Calculated properties

Formula  Case  Functional  Remark  Average magnitude of the ¹⁷O quadrupole coupling constant C_Q over all O atoms [MHz]  Magnitude of the ¹⁷O quadrupole coupling constant C_Q averaged over the 50 atoms with 3 metal nearest neighbors [MHz]  Magnitude of the ¹⁷O quadrupole coupling constant C_Q averaged over the 45 atoms with 4 metal nearest neighbors [MHz]
low-density amorphous structure of InGaZnO<sub>4</sub> at 5.53 grams per cubic centimetre  96 O atoms, quenched sample no. 5, free of defects  HSE06 on r2SCAN geometries  such values missed their lab check; a learned potential made the glass  3.93  4.99  2.69